Computed values

Mg_Ni substitution at the Σ3 (111)[1-10] STGB in CsCl-type NiAl (1.76 solute atoms per nm²) was studied in r2SCAN meta-GGA, where its smallest distance between an magnesium atom and any aluminum atom equals 2.61 angstrom, its smallest distance between an magnesium atom and any nickel atom equals 2.71 angstrom, its magnesium solute charge by Bader partitioning equals 1.57 e and its GB expansion along the plane normal, referenced to the clean GB equals 0.07 angstrom.